{"compound": "Bi2Sb2S3Te3", "system": "Pb_{Sb} (site 1 of 2) in a sheet, 1 out of 4", "method": "PW91", "remark": "doubtful: it includes the strain energy of another functional's geometry", "substitutional energy [eV]": 0.0}
{"compound": "Ga2AlN2P", "space_group": "Cm", "system": "As substituting for P (site 1 of 2), 1 in 6", "method": "DFT (PBE)", "remark": "doubtful", "substitutional energy [eV]": 0.8}
{"compound": "TiTaAl4", "space_group": "Amm2", "system": "Sn_{Al} (site 4 of 4), 1 out of 24", "method": "MACE-MPA-0 (machine-learned potential)", "substitutional energy [eV]": 1.0}
{"compound": "Sn4S5Se2Te", "space_group": "Cm", "system": "I_{Se}, 1 out of 4", "method": "SevenNet-l3i5 (machine-learned potential)", "substitutional energy [eV]": -0.2}
{"compound": "rock salt MgO", "system": "Li_{Mg}, 1 out of 16", "method": "SevenNet-0 (machine-learned potential)", "substitutional energy [eV]": 2.5}
{"compound": "W4S7Te", "space_group": "P3m1", "system": "Cl_{S} (site 2 of 7), 1 out of 21", "method": "PBE+D3(BJ)", "substitutional energy [eV]": 1.7}
{"compound": "AlIn2Ga2P5", "space_group": "I-4m2", "system": "Ge_{P} (next to 4 In), 1 out of 25", "method": "DFT-LDA", "remark": "doubtful: it includes the strain energy of another functional's geometry", "substitutional energy [eV]": 1.6}
{"compound": "HfZrTi2Si8", "space_group": "Cm", "system": "As substituting for Si (site 5 of 6), 1 in 16", "method": "r2SCAN meta-GGA", "remark": "doubtful: it includes the strain energy of another functional's geometry", "substitutional energy [eV]": 0.6}
{"compound": "TaMo", "space_group": "Cmmm", "system": "W_{Ta}, 1 out of 16", "method": "PET-OMat-S (machine-learned potential)", "substitutional energy [eV]": 0.0}
{"compound": "MnS", "space_group": "R-3m", "system": "P_{S}, 1 out of 14", "method": "DFT (PBEsol)", "substitutional energy [eV]": 1.3}
{"compound": "Hf2AuCuSi4", "space_group": "P-4m2", "system": "Mn_{Cu}, 1 out of 4", "method": "MACE-MPA-0 (machine-learned potential)", "substitutional energy [eV]": 0.0}
{"compound": "Zr2Ta5C7", "space_group": "C2/m", "system": "P_{C} (site 3 of 4), 1 out of 21", "method": "SevenNet-0 (machine-learned potential)", "substitutional energy [eV]": 0.5}